Simulation summary

- the reaction Ni(iPr-amd)2* → Ni(iPr-amd)* + iPr-amd* on Al/Ni-terminated NiAl(110) precovered with 1.8 CH3CH(CH2)CH3 per nm², 1.64 nm² cell, iPr-amd: N,N'-diisopropylacetamidinate: rev-vdW-DF2 (remark: the barrier may be far too high, as the path may not begin at the reactant's lowest pose; the surface itself rearranges; the layer rearranges into a higher form than its reference, and a lower one may exist) Ni-N distance in the transition state (breaking bond) 2.86 Å, magnitude of the transition state's imaginary frequency (rigid slab) 65 cm-1, net Bader charge on the adsorbate in the transition state -1.11 e, zero-point correction to the forward barrier 0.00 eV